formula & symmetry & case & functional & remark & result \\
\hline
monoclinic Tl5BiSe4 (010) & C2/m & thickness t = 8.6 Å & DFT (PBEsol) & - & mean distance to the nearest neighbour 2.878 Å; distance between the film's outermost nuclei 6.632 Å; shortest distance between two atoms 2.707 Å \\
L12 ZrAl3 (111) & Pm-3m & thickness t = 11.8 Å & DFT (PBEsol) & - & mean distance to the nearest neighbour 2.825 Å; distance between the film's outermost nuclei 9.829 Å; shortest distance between two atoms 2.770 Å \\
Ti4Ru5Ga & P4/mmm & (110) surface, 8.6 Å film & DFT (r2SCAN) & - & mean distance to the nearest neighbour 2.556 Å; distance between the film's outermost nuclei 6.835 Å; shortest distance between two atoms 2.511 Å \\
hexagonal MgSc2N (10-10) & P63/mmc & thickness t = 5.5 Å & DFT (r2SCAN) & - & mean distance to the nearest neighbour 2.359 Å; distance between the film's outermost nuclei 6.488 Å; shortest distance between two atoms 2.130 Å \\
tetragonal Y5CuTe4 (110) & I4/m & thickness t = 6.7 Å & DFT (r2SCAN) & - & mean distance to the nearest neighbour 2.872 Å; distance between the film's outermost nuclei 5.615 Å; shortest distance between two atoms 2.618 Å \\
ThCr2Si2-type SrCo2Si2 & I4/mmm & (100) surface, 7.8 Å film & DFT (r2SCAN) & - & mean distance to the nearest neighbour 2.338 Å; distance between the film's outermost nuclei 6.087 Å; shortest distance between two atoms 2.113 Å \\
trigonal CoPt (10-10) & P-3m1 & thickness t = 9.2 Å & DFT (PBEsol) & doubtful: the cells may differ in a second way, such as a distortion that only some of them made, so their differences needn't come from the stated change & mean distance to the nearest neighbour 2.470 Å; distance between the film's outermost nuclei 7.252 Å; shortest distance between two atoms 2.356 Å \\
tetragonal TaTi4C5 (001) & I4/m & thickness t = 8.7 Å & DFT (r2SCAN) & - & mean distance to the nearest neighbour 2.123 Å; distance between the film's outermost nuclei 6.598 Å; shortest distance between two atoms 2.055 Å \\
monoclinic Zr3C2O (010) & C2/m & thickness t = 9.8 Å & DFT (r2SCAN) & - & mean distance to the nearest neighbour 2.237 Å; distance between the film's outermost nuclei 8.214 Å; shortest distance between two atoms 2.193 Å \\
tetragonal BaMg2AgZn (100) & I4mm & thickness t = 4.6 Å & DFT (r2SCAN) & - & mean distance to the nearest neighbour 2.802 Å; distance between the film's outermost nuclei 2.904 Å; shortest distance between two atoms 2.583 Å \\
AgInSn & F-43m & (110) surface, 7.0 Å film & DFT (r2SCAN) & - & mean distance to the nearest neighbour 2.852 Å; distance between the film's outermost nuclei 4.814 Å; shortest distance between two atoms 2.813 Å \\
tetragonal UFeAs2 (100) & P4/nmm & thickness t = 3.9 Å & DFT (PBEsol) & doubtful & mean distance to the nearest neighbour 2.460 Å; distance between the film's outermost nuclei 3.224 Å; shortest distance between two atoms 2.304 Å \\
CrTiZrN3 & I4mm & (110) surface, 8.7 Å film & DFT (r2SCAN) & - & mean distance to the nearest neighbour 2.041 Å; distance between the film's outermost nuclei 6.738 Å; shortest distance between two atoms 1.941 Å \\
hexagonal Ca2RhIn3 (10-10) & P63/mmc & thickness t = 10.2 Å & DFT (r2SCAN) & - & mean distance to the nearest neighbour 2.960 Å; distance between the film's outermost nuclei 8.778 Å; shortest distance between two atoms 2.778 Å \\
monoclinic HfVO4 (100) & C2/m & thickness t = 12.1 Å & hybrid DFT (HSE06) & - & mean distance to the nearest neighbour 1.855 Å; distance between the film's outermost nuclei 10.32 Å; shortest distance between two atoms 1.621 Å \\
orthorhombic TlPS3 (110) & Immm & thickness t = 20.5 Å & hybrid DFT (HSE06) & - & mean distance to the nearest neighbour 2.268 Å; distance between the film's outermost nuclei 18.78 Å; shortest distance between two atoms 1.968 Å \\
trigonal WCr3Al2C2 (11-20) & P3m1 & thickness t = 7.2 Å & DFT (PBEsol) & doubtful & mean distance to the nearest neighbour 2.094 Å; distance between the film's outermost nuclei 5.999 Å; shortest distance between two atoms 1.885 Å \\
cubic Ra2PbTeO6 (110) & Fm-3m & thickness t = 6.2 Å & hybrid DFT (HSE06) & - & mean distance to the nearest neighbour 2.114 Å; distance between the film's outermost nuclei 4.771 Å; shortest distance between two atoms 1.862 Å \\
cubic VMnFeCo (110) & F-43m & thickness t = 4.0 Å & DFT (r2SCAN) & doubtful & mean distance to the nearest neighbour 2.406 Å; distance between the film's outermost nuclei 2.293 Å; shortest distance between two atoms 2.353 Å \\
tetragonal Pd2Ag2Al (110) & I4/mmm & thickness t = 4.1 Å & DFT (r2SCAN) & - & mean distance to the nearest neighbour 2.630 Å; distance between the film's outermost nuclei 2.166 Å; shortest distance between two atoms 2.515 Å \\
monoclinic Ga2AlP3 (010) & Cc & thickness t = 5.8 Å & hybrid DFT (HSE06) & - & mean distance to the nearest neighbour 2.339 Å; distance between the film's outermost nuclei 4.260 Å; shortest distance between two atoms 2.321 Å \\
Co2PdNi2 & - & (10-11) surface slab, ≈9-Å-thick layer with the outermost Pd substituted by Cu, indices in the ordered crystal's lattice basis & DFT (PBEsol) & - & mean distance to the nearest neighbour 2.396 Å; height between the outermost atoms 7.562 Å; distance from a replaced site to the nearest atom of the rest of the film 2.457 Å \\
monoclinic Sr3In4Ga2 (010) & C2/m & thickness t = 4.9 Å & DFT (r2SCAN) & - & mean distance to the nearest neighbour 2.967 Å; distance between the film's outermost nuclei 2.811 Å; shortest distance between two atoms 2.751 Å \\
Pt3Ni7 & C2/m & (100) surface, 12.8 Å film & DFT (r2SCAN) & - & mean distance to the nearest neighbour 2.518 Å; distance between the film's outermost nuclei 11.47 Å; shortest distance between two atoms 2.467 Å \\
monoclinic RhAsP (001) & P21 & thickness t = 13.7 Å & DFT (r2SCAN) & - & mean distance to the nearest neighbour 2.305 Å; distance between the film's outermost nuclei 11.96 Å; shortest distance between two atoms 2.233 Å \\
orthorhombic Sr2CdSb2 (100) & Cmc21 & thickness t = 4.7 Å & hybrid DFT (HSE06) & - & mean distance to the nearest neighbour 2.973 Å; distance between the film's outermost nuclei 2.665 Å; shortest distance between two atoms 2.840 Å \\
hexagonal Zr2Ge (10-10) & P-62m & thickness t = 19.2 Å & DFT (r2SCAN) & - & mean distance to the nearest neighbour 2.789 Å; distance between the film's outermost nuclei 17.59 Å; shortest distance between two atoms 2.700 Å \\
InCdTiCl6 & P312 & (11-20) surface, 13.2 Å film & hybrid DFT (HSE06) & - & mean distance to the nearest neighbour 2.474 Å; distance between the film's outermost nuclei 13.07 Å; shortest distance between two atoms 2.210 Å \\
LaPtGa2 & - & (001) surface slab, ≈9-Å-thick layer with the outermost Ga substituted by Sn, indices in the ordered crystal's lattice basis & DFT (PBEsol) & - & mean distance to the nearest neighbour 2.691 Å; height between the outermost atoms 7.233 Å; distance from a replaced site to the nearest atom of the rest of the film 2.618 Å \\
monoclinic ordered W0.5Mo0.5O3 & Pm & two-dimensional structure, layer count 1 & r²SCAN+rVV10 & - & mean distance to the nearest neighbour 1.776 Å; height between the outermost atoms 6.336 Å; lattice constant a 3.704 Å; lattice constant b 3.811 Å \\
tetragonal Na2CdGeO4 (100) & I-4 & thickness t = 12.8 Å & DFT (PBEsol) & - & mean distance to the nearest neighbour 1.938 Å; distance between the film's outermost nuclei 12.00 Å; shortest distance between two atoms 1.718 Å \\
tetragonal Zr5Ru4Cu (110) & P4/mmm & thickness t = 9.1 Å & DFT (r2SCAN) & - & mean distance to the nearest neighbour 2.709 Å; distance between the film's outermost nuclei 7.023 Å; shortest distance between two atoms 2.621 Å \\